Simulation summary

Q: What does mTASK give for Y5Bi4Se (space group I4/m, no. 87)?
A: The average DOS within approximately ±0.2 eV of the Fermi level is 0.197 states/eV per atom.

Task: estimate the GGA-PBEsol result for a (11-20)-oriented slab of Ru2Co2NiAl5 (≈8-Å-thick layer with the outermost Al substituted by Si, indices in the ordered crystal's lattice basis).
Answer: mean nearest-neighbor separation 2.432 angstrom, thickness between the outermost atoms 6.122 angstrom and nearest-neighbour separation between a substitutional atom and the host film 2.401 angstrom

Q: What does r²SCAN+rVV10 give for a phosphorus-for-selenium substitution in AgAlSSe (space group I212121, no. 24) (1 in every 8 substituted)?
A: The calculated widest DOS gap near the Fermi level EF is 1.642 eV and the calculated gap between the highest occupied and lowest unoccupied levels is 0.305 eV.

Task: estimate the vdW-DF-C09 result for the (100) surface of CsRbSb2S4 (space group C2) (7.9 Å film).
Answer: electron affinity χ 1.75 eV